DFT results

BaMgF$_4$ (space group Cmc2$_1$, #36), electron carriers by HSE06+SOC → Seebeck coefficient at room temperature and a carrier concentration of 1e+18 cm⁻³ -411 μV/K, Seebeck coefficient at room temperature and a carrier concentration of 1e+19 cm⁻³ -220 μV/K, Seebeck coefficient at room temperature and a carrier concentration of 1e+20 cm⁻³ -72 μV/K
Mg$_4$Te$_3$S (space group Pmn2$_1$, #31), free holes by r2SCAN+SOC → Seebeck coefficient at room temperature and a carrier concentration of 1e+18 cm⁻³ 583 μV/K, Seebeck coefficient at room temperature and a carrier concentration of 1e+19 cm⁻³ 387 μV/K, Seebeck coefficient at room temperature and a carrier concentration of 1e+20 cm⁻³ 208 μV/K, Seebeck coefficient at room temperature and a carrier concentration of 1e+21 cm⁻³ 74 μV/K